crystal; system; theory; remark; result
methylated a-SiO2 (SiOCH model) with 2.8 Si-CH3 and 1.4 OH per nm²; "reaction [C4H10O3Si]H* + Ru(EtCp)2 → [C4H10O3Si]Ru(EtCp)* + EtCpH (Ru(EtCp)2 = bis(ethylcyclopentadienyl)ruthenium) at a full inhibitor layer of butyltrihydroxysilane (bound by Si(nBu)(OH)3 → SiC4H11O3* + H*; 2.8 per nm²), less one molecule per cell,, 1.45 nm² surface unit cell"; ωB97M-V//r²SCAN+rVV10; "not checked against measurements; an unconfirmed saddle; one patch of a glass that a learned potential made; the slab may have a lower form"; "transition-state energy (relative to the separated reactants) 1.04 eV; activation barrier (from the adsorbed state) 2.07 eV"
clean Cu(111); "reaction HfCl4 → HfCl3* + Cl* at a full inhibitor layer of butylamine (bound by BuNH2 → C4H10N* + ½ H2; 6.1 per nm²), 1.48 nm² surface unit cell"; rev-vdW-DF2//r²SCAN+rVV10; "not checked against measurements; an inhibitor lifts off the surface, over an unknown barrier; from a constrained structure, not a true saddle; includes a rearrangement of the surface; the inhibitors move aside, over an unknown barrier"; "transition-state energy (relative to the separated reactants) 0.37 eV; activation barrier (from the adsorbed state) 0.63 eV; shift of the transition-state energy by the inhibitor (inhibited less uninhibited surface, each at its best site) 1.01 eV"
amorphous Si2N2O surface model with NH2, OH and NH groups at respective areal densities of 1.7, 3.4 and 3.4 nm⁻²; reaction O-H* + BCl3 → O-BCl2* + HCl, 1.18 nm² surface unit cell; r²SCAN+rVV10; "this method missed its lab check on barriers; a lower path may exist; a proton moves first, over the path's highest saddle; its edge-sharing tetrahedra may be unusually reactive; one patch of a glass that a learned potential made; the slab has a lower form"; "transition-state energy (relative to the separated reactants, after a proton's move) -1.33 eV; transition-state energy of a proton's move on adsorption (relative to the separated reactants) -0.89 eV"
clean Ru(0001); "reaction HfCl4 → HfCl3* + Cl* at a full inhibitor layer of diethyl sulfide (bound by Et2S → C2H5S* + C2H5*; 2.5 per nm²), 1.57 nm² surface unit cell"; rev-vdW-DF2//r²SCAN+rVV10; "not checked against measurements; the inhibitors move aside, over an unknown barrier"; "transition-state energy (relative to the separated reactants) -0.63 eV; activation barrier (from the adsorbed state) 0.76 eV; shift of the transition-state energy by the inhibitor (inhibited less uninhibited surface, each at its best site) 1.69 eV; reaction energy (from the separated reactants to the adsorbed products) -0.69 eV"
TiN(111), with a full layer of O in the places of the next N, and H on one O in three; "reaction O-H* + Ru(EtCp)2 → O-Ru(EtCp)* + EtCpH (Ru(EtCp)2 = bis(ethylcyclopentadienyl)ruthenium) at a full inhibitor layer of trimethoxy(propyl)silane (bound by Si(nPr)(OMe)3 + H* → SiC5H13O2* + CH4O; 1.8 per nm²), 1.62 nm² cell"; optB88-vdW//r²SCAN+rVV10; "not checked against measurements; an unconfirmed saddle"; "transition-state energy (relative to the separated reactants) 1.58 eV; activation barrier (from the adsorbed state) 2.61 eV; shift of the transition-state energy by the inhibitor (inhibited less uninhibited surface, each at its best site) 1.02 eV"
OH-terminated amorphous Al2O3 (7.2 OH nm⁻²); "reaction [C5H5N]* + MoO2Cl2 → [C5H5N]·MoO2Cl2 at a full inhibitor layer of pyridine (bound by pyridine → pyridine*; 0.9 per nm²), 1.11 nm² surface unit cell"; ωB97M-V//r²SCAN+rVV10; "not checked against measurements; one patch of a glass that a learned potential made; the slab has a lower form"; "transition-state energy (relative to the separated reactants) -0.06 eV; activation barrier (from the adsorbed state) 1.77 eV; reaction energy (from the separated reactants to the adsorbed products) -0.51 eV; reaction energy (from the separated reactants to the separated products) 0.64 eV"
borophosphosilicate glass with three B and two P to 14 Si (modelled as Si28B6P4O75); reaction Si-O + HF → Si-F + H-O of one molecule with one Si-O bond, mean over 3 typical bonds; rev-vdW-DF2 on r²SCAN+rVV10 geometries; "barely checked against measurements; the glass is a bond-switching model; probably about 0.2 eV too low, to judge by coupled cluster on molecules"; "transition-state energy (relative to the free gas and the empty glass) 1.00 eV; activation barrier (from the molecule's lowest state beside the bond) 1.23 eV"
clean W(110); "reaction Hf(NMe2)4 → C8H23HfN4* + H* (by C-H scission; Hf(NMe2)4 = tetrakis(dimethylamido)hafnium) at a full inhibitor layer of trimethoxy(propyl)silane (bound by Si(nPr)(OMe)3 → SiC5H13O2* + CH2O* + ½ H2; 2.0 per nm²), 1.48 nm² surface unit cell"; rev-vdW-DF2//r²SCAN+rVV10; "not checked against measurements; an unconfirmed saddle; the inhibitors move aside, over an unknown barrier"; "transition-state energy (relative to the separated reactants) 0.78 eV; activation barrier (from the adsorbed state) 1.51 eV; shift of the transition-state energy by the inhibitor (inhibited less uninhibited surface, each at its best site) 3.82 eV"
hydroxylated monoclinic ZrO2 (-111) surface with a bridging OH density of 4.5 nm⁻²; "reaction BuPO3H2 → O2P(OH)Bu* + H* (by O-H scission; BuPO3H2 = butylphosphonic acid), 1.33 nm² surface unit cell"; ωB97M-V//r²SCAN+rVV10; "r2SCAN+rVV10 missed its lab check on barriers; a lower path may exist"; transition-state energy (relative to the separated reactants) -2.43 eV
a-TiO2; reaction Ti-O + H2 → Ti-H + H-O of one molecule with one Ti-O bond, for cleavage of one 1.83 Å bond selected for a low transition-state energy, where the attacked Ti has 6 O neighbors and the departing O has 2 Ti neighbors, with an Ti–O–Ti angle of 146°; rev-vdW-DF2 on r²SCAN+rVV10 geometries; "barely checked against measurements; a learned potential made the glass; other bonds change too; probably about 0.2 eV too low, to judge by coupled cluster on molecules; the search is unsure in glasses with a metal; reducing the cations instead may be far more favourable; the attacked bond doesn't fully break; a higher saddle may lie on the way"; "transition-state energy (relative to the free gas and the empty glass) 1.24 eV; activation barrier (from the molecule's lowest state beside the bond) 0.86 eV"
a-Ta2O5; reaction Ta-O + H2 → Ta-H + H-O of one molecule with one Ta-O bond, mean of representative bonds, n = 3; rev-vdW-DF2 on r²SCAN+rVV10 geometries; "barely checked against measurements; a learned potential made the glass; probably about 0.2 eV too low, to judge by coupled cluster on molecules; the search is unsure in glasses with a metal; reducing the cations instead may be far more favourable; at some sites the attacked bond doesn't fully break; the search may have missed a lower form; at some sites a higher saddle may lie on the way"; transition-state energy (relative to the free gas and the empty glass) 1.93 eV
hydrogenated amorphous silicon carbonitride (SiCN:H) with 39% H (modelled as Si36N22C28H54); reaction Si-N + CH3OH → Si-OCH3 + H-N of one molecule with one Si-N bond, at one 1.77 Å bond picked as typical, with the attacked Si bonded to 1 N and 3 C, and the leaving N to 3 Si at angles of 113° and 119° to the bond; r²SCAN on r²SCAN+rVV10 geometries; "barely checked against measurements; the glass is a bond-switching model; probably about 0.2 eV too low, to judge by coupled cluster on molecules"; "transition-state energy (relative to the free gas and the empty glass) 1.98 eV; activation barrier (from the molecule's lowest state beside the bond) 2.05 eV"
organosilicate glass (SiCOH) with two methyl groups to three Si (modelled as Si27C18O45H54); reaction Si-CH3 + H2O → Si-OH + CH4 of one molecule with one Si-CH3 bond, at one 1.84 Å bond picked for a low product, with the attacked Si bonded to 3 O and 1 C, and the leaving C to 3 H and 1 Si at angles of 107°, 112° and 113° to the bond; r²SCAN on r²SCAN+rVV10 geometries; "barely checked against measurements; the glass is a bond-switching model; probably about 0.2 eV too low, to judge by coupled cluster on molecules"; "transition-state energy (relative to the free gas and the empty glass) 2.07 eV; activation barrier (from the molecule's lowest state beside the bond) 2.16 eV"
OH-terminated amorphous HfO2 (6.7 OH nm⁻²); "reaction O-H* + HfCp2Cl2 → O-Hf(C5H5)2Cl* + HCl (HfCp2Cl2 = dichlorobis(cyclopentadienyl)hafnium) at a full inhibitor layer of butanethiol (bound by BuSH + OH* → C4H9S* + H2O; 3.3 per nm²), less one molecule per cell,, 1.19 nm² surface unit cell"; r²SCAN+rVV10; "not checked against measurements; from a constrained structure, not a true saddle; one patch of a glass that a learned potential made"; "transition-state energy (relative to the separated reactants) -0.75 eV; activation barrier (from the adsorbed state) 0.08 eV; shift of the transition-state energy by the inhibitor (inhibited less uninhibited surface, each at its best site) -0.20 eV"
a-Si3N4 slab terminated by NH2 (4.3 nm⁻²) and NH (4.3 nm⁻²); "reaction Ru(tmm)(CO)3 → Ru(tmm)(CO)2* + CO (Ru(tmm)(CO)3 = tricarbonyl(trimethylenemethane)ruthenium) at a full inhibitor layer of benzotriazole (bound by benzotriazole + NH2* → C6H4N3* + NH3; 3.4 per nm²), 1.16 nm² surface unit cell"; rev-vdW-DF2//r²SCAN+rVV10; "not checked against measurements; from a constrained structure, not a true saddle; its edge-sharing tetrahedra may be unusually reactive; one patch of a glass that a learned potential made; the slab has a lower form"; "transition-state energy (relative to the separated reactants) 3.24 eV; activation barrier (from the adsorbed state) 3.76 eV; shift of the transition-state energy by the inhibitor (inhibited less uninhibited surface, each at its best site) 2.26 eV"
clean Mo(110); "reaction [C4H9O3P]H* + HfCl4 → [C4H9O3P]HfCl3* + HCl at a full inhibitor layer of butylphosphonic acid (bound by BuPO3H2 → PC4H10O3* + ½ H2; 5.9 per nm²), less one molecule per cell,, 1.54 nm² surface unit cell"; optB88-vdW//r²SCAN+rVV10; "not checked against measurements; a higher saddle may lie on the way; a lower path may exist; the reference layer relaxed to a lower form"; "transition-state energy (relative to the separated reactants) 1.88 eV; activation barrier (from the adsorbed state) 2.41 eV"